Computed values

GW (G0W0 from r2SCAN) gives Cs substituting for K (site 1 of 2) in RbK2BiI6 [R3] (1 in 8) a calculated largest gap near E_F of 4.938 eV and a calculated energy of the lowest unoccupied state relative to the highest occupied state of 4.938 eV.
RS-DDH predicts that Pt substituting for Cu in MgCu2SiS4 [Pmn21] (6.25% Pt) has a calculated largest gap near E_F of 1.717 eV, a calculated energy of the lowest unoccupied state relative to the highest occupied state of 1.357 eV, a M_tot per cell of 1 μB and a highest spin magnetic moment among all atomic sites of 0.380 μB. Experiment gives undoped MgCu2SiS4 (orthorhombic, Pmn21) a band gap of 3.2 eV.
hybrid DFT (HSE06) predicts that a neutral missing silicon atom (VSi) (site 1 of 3) in SnGe12Si3 [Pm] (32-atom simulation cell) has a calculated largest gap near E_F of 0.526 eV and a calculated energy of the lowest unoccupied state relative to the highest occupied state of 0.526 eV.
hybrid DFT (HSE06) gives Ga substituting for Ca in Ca2Ta2O7 [Fd-3m] (1 in 8) a calculated largest gap near E_F of 4.015 eV and a calculated energy of the lowest unoccupied state relative to the highest occupied state of 0.000 eV.